When rhombohedral GeSb6S10 (space group R-3m) ((0001) in-plane biaxial strain of +1.5%) is calculated with r2SCAN+rVV10, the volume is 24.1 Å³/atom. When hexagonal SrV2Al9 (space group P6/mmm) is calculated with PET-OMat-S (machine-learned potential), the volume is 17.6 Å³/atom. We ran DFT-HSE06 on hexagonal LaSH (space group P-6m2) (pressure: 6 GPa) and found that its volume is 17.0 Å³/atom. We ran DFT-r2SCAN on orthorhombic V5Fe (space group Cmmm) and found that its volume is 12.5 Å³/atom.